DFT results

compound & space group & case & functional & remark & result \\
\hline
NbTaTi₄Cr₂N₈ & C2/m, #12 & - & SevenNet-0 (machine-learned potential) & - & shear modulus (Hill average) 85.02 GPa; Young's modulus (Hill average) 228.4 GPa; highest zone-centre vibration of the computed cell 566.4 cm⁻¹; energy of mixing from CrTi2NbN4 and CrTi2TaN4 in the P2/m structure 0.030 meV/atom; Poisson's ratio (Hill average) 0.343; longitudinal speed of sound in a polycrystal 7.016 km/s \\
Ca6GeO8 & Fm-3m & neutral O vacancy (6-fold site), 30-atom cell & HSE06 hybrid DFT & - & calculated widest gap near the Fermi level 3.187 eV; calculated gap between filled and empty levels 0.929 eV \\
Co₃Cr & Pm3̄m, #221 & substitutional Mn on the Cr site (MnCr), 1 out of 8 & GGA-PBEsol & - & density of states within about 0.4 eV of the Fermi level 1.268 states/eV per atom; net spin moment of the cell 0.038 μB; largest spin moment on one atom 2.422 μB \\
Hg₃Cd₅Se₆Te₂ & P1, #1 & substitutional Bi on the Te site (BiTe) (next to 2 Cd and 2 Hg), 1 out of 4 & r2SCAN+D3(BJ)+SOC & doubtful: it includes the strain energy of another functional's geometry & substitution energy 1.61 eV \\
YAgS2 & C2/m & (110) surface, 11.5 Å film & HISS+SOC & - & calculated smallest direct gap 3.731 eV \\
Cd2ZnSeSTe & Cm & - & r2SCAN meta-GGA & doubtful: it includes the strain energy of another functional's geometry & formation energy -0.64 eV per atom \\
Pd₂TiSc(110) slab & P4/mmm, #123 & 6.7 Å thin film & GGA-PBEsol & - & surface energy 1.43 J/m² \\
Hf4NbC4 & I4/m & Mo substituting for Nb, 1 in 4 & DFT-LDA & - & density of states within about 0.4 eV of the Fermi level 0.407 states/eV per atom \\